Simulation summary

We ran GLLB-SC on indium gallium phosphide (In3GaP4) (Amm2, No. 38) (under biaxial strain of +1.5% in the (001) plane, other dimensions fixed) and found that its reciprocal of the direction-averaged inverse hole effective mass is 0.185 m0. When AlInO3 (R3c) is calculated with PBE (remark: doubtful), the reciprocal of the direction-averaged inverse hole effective mass is 2.648 m0. We ran PBEsol on NaH6SeO6F (R3, No. 146) (remark: doubtful) and found that its reciprocal of the direction-averaged inverse hole effective mass is 4.556 m0. When WMo3S8 (Imm2) (+1.6% biaxial strain in the (010) plane) is calculated with GFN1-xTB (tight binding) (remark: doubtful: it relaxed to a cell whose proportions differ from the given one's by over 8%), the reciprocal of the direction-averaged inverse hole effective mass is 0.879 m0, the strain energy per atom is 5.471 meV/atom and the average in-plane stress (tensile positive) is 3.044 GPa. We ran r2SCAN on lutetium scandium tantalum oxide (LuScTa2O8) (Cm, No. 8) (under uniaxial strain of -3% in the [100] direction, other dimensions fixed) (remark: doubtful) and found that its reciprocal of the direction-averaged inverse hole effective mass is 5.478 m0 and its strain energy per atom is 11.63 meV/atom. We ran PBEsol on gallium aluminum nitride (GaAlN2) (P3m1, No. 156) (biaxially strained by -3% in the (0001) plane) and found that its reciprocal of the direction-averaged inverse hole effective mass is 0.656 m0, its strain energy per atom is 28.90 meV/atom and its average in-plane stress (tensile positive) is -14.79 GPa. We ran PBEsol on HgCd3S3Se (P3m1, No. 156) and found that its reciprocal of the direction-averaged inverse hole effective mass is 0.144 m0, its isotropic shear modulus μ (Hill approximation) is 16.17 GPa, its E_VRH is 44.42 GPa, its stiffness matrix element C11 is 81.75 GPa and its stiffness matrix element C12 is 50.24 GPa. We ran PBEsol+U on strontium ytterbium magnesium antimonide (SrYbMg4Sb4) (P2/m, No. 10) (remark: 4f levels left out) and found that its reciprocal of the direction-averaged inverse hole effective mass is 0.194 m0. We ran PBE+D3 on a sheet of In3GaS4 (+0.5% biaxial strain in its plane) (remark: doubtful) and found that its reciprocal of the direction-averaged inverse hole effective mass is 7.274 m0. We ran r²SCAN+rVV10 on CdGeP2 chalcopyrite and found that its reciprocal of the direction-averaged inverse hole effective mass is 0.188 m0. We ran r2SCAN on Na6Cl5Br (Cmmm, No. 65) (biaxially strained by -1% in the (010) plane) and found that its reciprocal of the direction-averaged inverse hole effective mass is 1.398 m0. We ran r²SCAN+D3(BJ) on Al3B5N8 (Amm2) (at 6 GPa) (remark: doubtful) and found that its reciprocal of the direction-averaged inverse hole effective mass is 1.026 m0. When scandium indium nitride (ScInN2) (R-3m, No. 166) is calculated with r2SCAN, the reciprocal of the direction-averaged inverse hole effective mass is 0.426 m0, the isotropic shear modulus μ (Hill approximation) is 126.3 GPa, the E_VRH is 312.8 GPa, the stiffness matrix element C11 is 394.9 GPa and the stiffness matrix element C12 is 113.0 GPa. We ran GFN1-xTB (tight binding) on a two-dimensional crystal of W2Mo2S5Se3 (uniaxial ΔL/L0 = +3.6% along the in-plane direction orthogonal to a shortest lattice vector) and found that its reciprocal of the direction-averaged inverse hole effective mass is 1.261 m0, its strain energy per atom is 10.58 meV/atom and its σ2D (uniaxial, tensile positive) is 2.943 N/m. We ran PBEsol on Y3Sc2GaN6 (Cm) and found that its reciprocal of the direction-averaged inverse hole effective mass is 0.482 m0. We ran PBEsol on mercury phosphide (HgP2) (P43212, No. 96) (remark: doubtful) and found that its reciprocal of the direction-averaged inverse hole effective mass is 0.324 m0. When Ge2SeTe (Cm, No. 8) (under biaxial strain of +2% in the (010) plane, other dimensions fixed) is calculated with LDA (remark: doubtful), the reciprocal of the direction-averaged inverse hole effective mass is 0.114 m0. When MgZnSi2O6 (Pmc21, No. 26) is calculated with PBE, the reciprocal of the direction-averaged inverse hole effective mass is 5.865 m0. When alpha-TeO2 (uniaxial strain ∥ [110]: -3.6%) is calculated with PBE, the reciprocal of the direction-averaged inverse hole effective mass is 1.690 m0. We ran PBEsol on Zn2InScO5 (P63/mmc) (on the lattice of Zn2InGaO5) and found that its reciprocal of the direction-averaged inverse hole effective mass is 1.343 m0. We ran optB88-vdW on scandium tantalum oxide (ScTaO4) (P21/c, No. 14) (biaxially strained by -1.2% in the (001) plane) (remark: doubtful) and found that its reciprocal of the direction-averaged inverse hole effective mass is 2.118 m0. We ran PBEsol on lead zirconium tin oxide (Pb2ZrSnO6) (P4mm, No. 99) (biaxially strained by -0.5% in the (110) plane) and found that its reciprocal of the direction-averaged inverse hole effective mass is 1.003 m0, its strain energy per atom is 0.693 meV/atom and its average in-plane stress (tensile positive) is -1.314 GPa. We ran PBE on ScBN2 (Pna21) and found that its reciprocal of the direction-averaged inverse hole effective mass is 1.058 m0. We ran PBEsol on lanthanum yttrium oxide (LaY3O6) (Cm, No. 8) (uniaxial strain ∥ [001]: +1.6%) (remark: doubtful) and found that its reciprocal of the direction-averaged inverse hole effective mass is 1.070 m0. We ran PBEsol on lithium tantalum niobium oxide (Li2TaNbO6) (P4/mmm, No. 123) (remark: doubtful) and found that its reciprocal of the direction-averaged inverse hole effective mass is 1.701 m0. We ran PBE on calcium copper vanadium oxide (CaCuV4O12) (P-1, No. 2) (biaxially strained by -1.5% in the (001) plane) (remark: doubtful) and found that its reciprocal of the direction-averaged inverse hole effective mass is 3.917 m0. When tantalum niobium nitride (Ta3NbN4) (C2, No. 5) is calculated with rev-vdW-DF2, the reciprocal of the direction-averaged inverse hole effective mass is 0.178 m0. We ran PBEsol on wolframite-type MgWO4 (biaxially strained by -1% in the (010) plane) (remark: doubtful) and found that its reciprocal of the direction-averaged inverse hole effective mass is 3.556 m0. We ran LDA on ScB7N8 (Cm, No. 8) (remark: doubtful) and found that its reciprocal of the direction-averaged inverse hole effective mass is 1.600 m0. When Zn6S5Se (P3m1, No. 156) (biaxially strained by -2% in the (0001) plane) is calculated with PBE, the reciprocal of the direction-averaged inverse hole effective mass is 0.417 m0. We ran r2SCAN on magnesium oxide (MgO) (P63mc, No. 186) and found that its reciprocal of the direction-averaged inverse hole effective mass is 1.143 m0. When KSr2AsCl2 (P-6m2) is calculated with PBEsol, the reciprocal of the direction-averaged inverse hole effective mass is 0.935 m0, the isotropic shear modulus μ (Hill approximation) is 13.23 GPa, the E_VRH is 34.05 GPa, the stiffness matrix element C11 is 49.82 GPa and the stiffness matrix element C12 is 22.60 GPa.